Simulation summary

r²SCAN+D4 run on triclinic C5H4P2O3Se2 (P-1) finished: total (electronic + ionic) dielectric constant = 4
r²SCAN+D3(BJ)-ATM run on rhombohedral BaO3Ti (R3m) finished: total (electronic + ionic) dielectric constant = 44 [expt.: static permittivity 500 (trigonal, 173 to 203 K, approximate, below 1e8 Hz)]
AM05 run on cubic Ag3HfKTe4 (P-43m) finished: total (electronic + ionic) dielectric constant = 7
PBEsol run on MgSiO3 (Pbca), +1.5% shear strain between [010] and [001] finished: total (electronic + ionic) dielectric constant = 7 [expt.: unstrained MgSiO3 (enstatite, Pbca): static permittivity 8.23 (natural mineral)]
PBEsol run on cubic Na3SbSe4 (I-43m) (remark: doubtful) finished: total (electronic + ionic) dielectric constant = 15
PBEsol run on monoclinic ordered Ga0.5Al0.5As0.25Sb0.75 (C2) (remark: doubtful) finished: total (electronic + ionic) dielectric constant = 16
PBEsol run on SrCaTi2N4 (P4mm) (remark: doubtful) finished: total (electronic + ionic) dielectric constant = 35
LDA run on tetragonal AsF5Fr2O (I4mm) finished: total (electronic + ionic) dielectric constant = 5
PBEsol run on 4H-SZn, +1% uniaxial strain parallel to [0001] finished: total (electronic + ionic) dielectric constant = 9 [expt.: unstrained SZn (zincblende, F-43m): static permittivity 8.1]
PBEsol run on K5AuAs2 (R-3m) (remark: doubtful) finished: total (electronic + ionic) dielectric constant = 15
PBEsol run on tetragonal BiGaO2S (P4mm) finished: total (electronic + ionic) dielectric constant = 27
PBEsol run on NaBeAs (P63/mmc), +2% biaxial strain in the (10-10) plane, other dimensions held (remark: doubtful) finished: total (electronic + ionic) dielectric constant = 13